Computed values

Formula	Space group	System	Functional	Remark	Result	experimental value
Ti₃TaNi₂Al₆	P2/m	-	DFT (PBEsol)	-	cell parameter a 7.219 angstrom; cell parameter along the b axis 2.895 angstrom; c-axis lattice parameter 8.953 angstrom; theoretical density 5.731 g/cm³; mean nearest-neighbor separation 2.556 angstrom; β angle of the conventional unit cell 110.8 deg	-
BiSb	R3m	(112̄0)-oriented surface, 8.8 Å thick	PBE+D3(BJ)	doubtful: it includes the strain energy of another functional's geometry	surface energy σ 0.53 J/m^2	-
GeS₂-II	-	(110)-oriented surface, 7.9 Å thick	HSE06 hybrid DFT	-	computed Eg (direct) 3.027 eV	-
ScInN2	-	(11-20) film, about 7 Å thick, with Y for the outermost Sc	HSEsol	-	computed Eg (direct) 2.110 eV	-
corundum-type In2O3	R-3c	-	HSE06 hybrid DFT	-	computed band gap 2.73 eV	optical gap = 3.7 eV (corundum (α))
ordered Zr₀.₅Ti₀.₅H₂	C2/m	-	vdW-DF-C09	-	near-Fermi-level density of states (DOS, window half-width ≈ 0.4 eV) 0.330 states/eV per atom	-
Ga6Te3SeS2	-	sheet	DFT (PBE)	doubtful	conduction band minimum below the vacuum level 4.50 eV	-
MoN	P6₃/mmc	point defect Nb_{Mo} (site 1 of 2), biaxial ε∥ = -0.8% on (0001), doping level 1/16	DFT (PBEsol)	-	substitution energy -1.56 eV	-
Re3N	P-6m2	(11-20) surface, 4.2 Å film	DFT-LDA	-	WF 4.84 eV	-
ordered Ge₀.₂₅Si₀.₇₅O₂	Cmmm	neutral point defect Liᵢ, 24-atom supercell, elemental reference states	PET-OMat-S (machine-learned potential)	-	defect formation energy 1.36 eV	-
ordered Mo₀.₅W₀.₅MnCo₂P₂	Pm	-	DFT (PBE)	-	computed band gap 0.00 eV	-
MnCu₅	P2/m	-	SevenNet-0 (machine-learned potential)	-	Voigt–Reuss–Hill shear modulus 35.51 GPa; Young's modulus E in the Hill approximation 96.03 GPa	-